| crystal | symmetry | functional | density of states within about 0.2 eV of the Fermi energy [states/eV per atom] | mean Fermi velocity ⟨v$_{F}$⟩ [10⁵ m/s] |
|---|---|---|---|---|
| Au$_{3}$Nb | P4/mmm | r2SCAN | 0.545 | 6.201 |